Computed values

* Si0.5Ge0.5(100)-(2×1) with one F per dimer atom, etch step (*Si)2(*SiF)GeF + HF(g) → (*Si)2GeF2 + *SiHF (HF breaking the Ge-Si dimer bond), reactant-state bonds at one Ge centre: r(Ge–F) = 1.74 Å, r(Ge–Si) = 2.40/2.41/2.46 Å, cell area = 1.22 nm²: transition-state theory on ωB97M-V//r²SCAN+rVV10 (remark: r2SCAN+rVV10 missed its lab check on barriers; one random arrangement of the alloy) common logarithm of the reaction frequency per free site in s⁻¹ at 25 °C, gas supplied at 1 Torr -18.4, common logarithm of the reaction frequency per free site in s⁻¹ at 250 °C, gas supplied at 1 Torr -9.2, common logarithm of the reaction frequency per free site in s⁻¹ at 600 °C, gas supplied at 1 Torr -4.2, lg(k/s⁻¹) at 25 °C, reactant already adsorbed -14.9, lg(k/s⁻¹) at 250 °C, reactant already adsorbed -2.9, lg(k/s⁻¹) at 600 °C, reactant already adsorbed 3.4
* clean Si(001)-2×1, with one C atom in the nearest like top site that isn't bonded to the site, reaction GeH4(g) → GeH3* + H* (dissociative adsorption) at the two atoms of one dimer (bare Si and bare Si), 2.36 nm² cell: transition-state theory on HSE06-D3(BJ)//r²SCAN+rVV10 (remark: r2SCAN+rVV10 missed its lab check on barriers) log10 of the number of barrier crossings per second per free site from the gas at 1 Torr, 400 °C 4.1, log10 of the number of barrier crossings per second per free site from the gas at 1 Torr, 600 °C 3.8, log10 of the number of barrier crossings per second per free site from the gas at 1 Torr, 800 °C 3.7, log10 of the number of barrier crossings per second per free site from the gas at 1 Torr, 1000 °C 3.7, common logarithm of the rate constant in s⁻¹ for the adsorbed reactant to cross the barrier at 400 °C 10.2, common logarithm of the rate constant in s⁻¹ for the adsorbed reactant to cross the barrier at 600 °C 10.6
* α-cristobalite SiO2(101) with 4.9 F per nm², ligand transfer F* + GeCl4 → Cl* + GeFCl3, which hands Cl to a top Si atom (originally bonded to 3 O and 1 F), 1.63 nm² cell: transition-state theory on ωB97M-V//r²SCAN+rVV10 (remark: r2SCAN+rVV10 missed its lab check on barriers) common logarithm of the reaction frequency per free site in s⁻¹ at 150 °C, gas supplied at 1 Torr -20.5, common logarithm of the reaction frequency per free site in s⁻¹ at 250 °C, gas supplied at 1 Torr -16.5, common logarithm of the reaction frequency per free site in s⁻¹ at 350 °C, gas supplied at 1 Torr -13.7, lg(k/s⁻¹) at 150 °C, reactant already adsorbed -13.6, lg(k/s⁻¹) at 250 °C, reactant already adsorbed -8.8, lg(k/s⁻¹) at 350 °C, reactant already adsorbed -5.5
* Si(111), with one H on each top Si atom, etch step (*Si)SiH2(OH) + H2O(g) → *SiH + SiH2(OH)2(g) (H2O breaking the last Si-Si back bond), 1.15 nm² cell: transition-state theory on HSE06-D3(BJ)//r²SCAN+rVV10 with a CCSD(T) cluster correction (remark: r2SCAN+rVV10 missed its lab check on barriers) decadic logarithm of the barrier-crossing frequency per vacant site in s⁻¹ from the gas at 1 Torr and 25 °C -18.4, decadic logarithm of the barrier-crossing frequency per vacant site in s⁻¹ from the gas at 1 Torr and 250 °C -9.6, decadic logarithm of the barrier-crossing frequency per vacant site in s⁻¹ from the gas at 1 Torr and 600 °C -4.7, log10 of the rate constant in s⁻¹ for passage from the adsorbed state through the TS at 25 °C -13.8, log10 of the rate constant in s⁻¹ for passage from the adsorbed state through the TS at 250 °C -3.0, log10 of the rate constant in s⁻¹ for passage from the adsorbed state through the TS at 600 °C 2.7
* Ge(100)-2×1 with the dangling bond of every dimer atom saturated by one Br, etch step (*Ge)2(*GeBr)GeBr + Br2(g) → (*Ge)2GeBr2 + *GeBr2 (Br2 breaking the Ge-Ge dimer bond), 1.28 nm² surface cell: transition-state theory on rev-vdW-DF2//r²SCAN+rVV10 (remark: r2SCAN+rVV10 missed its lab check on barriers; a lower path may exist) decadic logarithm of the barrier-crossing frequency per vacant site in s⁻¹ from the gas at 1 Torr and 25 °C -2.1, decadic logarithm of the barrier-crossing frequency per vacant site in s⁻¹ from the gas at 1 Torr and 250 °C -0.3, decadic logarithm of the barrier-crossing frequency per vacant site in s⁻¹ from the gas at 1 Torr and 600 °C 0.8, log10 of the rate constant in s⁻¹ for passage from the adsorbed state through the TS at 25 °C 4.3, log10 of the rate constant in s⁻¹ for passage from the adsorbed state through the TS at 250 °C 7.7, log10 of the rate constant in s⁻¹ for passage from the adsorbed state through the TS at 600 °C 9.5
* β-Si3N4(0001) with 6.0 × 10^14 cm⁻² NH2 and 6.0 × 10^14 cm⁻² NH, etch step (*N)2(*NH)SiF + H2O(g) → (*N)2SiF(OH)···*NH2 (H2O adding across the Si-N back bond (to *NH)), 1.50 nm² surface cell: transition-state theory on RPBE//r²SCAN+rVV10 (remark: r2SCAN+rVV10 missed its lab check on barriers) common logarithm of the reaction frequency per free site in s⁻¹ at 25 °C, gas supplied at 1 Torr -31.0, common logarithm of the reaction frequency per free site in s⁻¹ at 250 °C, gas supplied at 1 Torr -17.1, common logarithm of the reaction frequency per free site in s⁻¹ at 600 °C, gas supplied at 1 Torr -9.5